DFT results

1. NbSn (I4/mmm): DFT (PBEsol) energy of formation -0.1 eV per atom
2. Pb2U (Cmmm, #65): hybrid DFT (HSE06) (remark: doubtful: it includes the strain energy of another functional's geometry) energy of formation -0.3 eV per atom
3. La4O8Pd (Cmmm, #65): DFT (PBEsol) energy of formation -2.7 eV per atom
4. Y2O3 (R-3c): DFT (LDA) (remark: doubtful: it includes the strain energy of another functional's geometry) energy of formation -3.9 eV per atom [experiment: Y2O3 (C): formation enthalpy -1905.3 kJ/mol (298 K)]